Within r2SCAN+rVV10, orthorhombic HfZr2Pt2NiAl3 in Amm2 is found to have a V/N of 16.9 Å^3/atom.

Within HSE06, Co substituting for Cu in Cu6GaO8 in I4/mmm (1 in 12) (remark: doubtful: the cell isn't fully relaxed) is found to have a substitution energy of -7.52 eV.